Simulation summary

atomic hydrogen adsorbed on the Al-terminated (110) surface of Al3Ta with 4.3 preadsorbed C2H5 per nm², 1.4 nm² cell
functional: rev-vdW-DF2
shortest bond from adsorbate H to surface Ta: 1.87 Å
shortest bond from adsorbate H to surface Al: 1.95 Å